{"formula": "CaOCl", "case": "neutral O vacancy in a sheet, cell size N_atoms = 24", "xc": "DFT-HSE06", "calculated widest gap near the Fermi level [eV]": 5.457, "calculated gap between filled and empty levels [eV]": 5.457}